{"formula": "isolated W adatom on Ru(0001) with 25% Ni in the top layer", "xc": "r²SCAN+rVV10", "remark": "the added element's arrangement is assumed", "distance to the nearest Ru atom (at the easiest hop's saddle) [Å]": 2.22, "height above the clean surface's outermost atom (at the easiest hop's saddle) [Å]": 1.54, "Bader charge (at the easiest hop's saddle) [e]": 0.51, "magnitude of its Hirshfeld spin moment (at the easiest hop's saddle) [μB]": 0.00}